Computed values

GaTa4Hf4Si3 (P2) was studied in PBEsol, where its bulk modulus equals 179 GPa.